bare Mo(110) vs. monoclinic ZrO$_{2}$($\bar{1}$11) hydroxylated to 4.5 nm⁻² bridging OH, initial uptake of MoCl5 after the inhibitor acetylacetone (enol) (100 Pa; a full layer wherever it stays), precursor supplied at 10 Pa
functional: transition-state theory on r2SCAN+rVV10 (no better than guessing on published processes)
remark: this method missed its lab check on sticking probabilities; first steps on ideal surfaces, not a film's selectivity; the limits are for a further step that takes 1 s or no time; this approach missed its lab check on selectivity; uptake on Mo(110) is rough; uptake on ZrO2 may be too high
lower bound on the uptake rate on Mo(110) relative to that on ZrO$_{2}$ at 250 °C, as log10: 6.8
lower bound on the uptake rate on Mo(110) relative to that on ZrO$_{2}$ at 400 °C, as log10: -0.2
lower bound on the uptake rate on Mo(110) relative to that on ZrO$_{2}$ at 550 °C, as log10: -2.7
log10(uptake rate on Mo(110) / uptake rate on ZrO$_{2}$) at 250 °C, upper limit: 16.6
log10(uptake rate on Mo(110) / uptake rate on ZrO$_{2}$) at 400 °C, upper limit: 13.9
log10(uptake rate on Mo(110) / uptake rate on ZrO$_{2}$) at 550 °C, upper limit: 11.5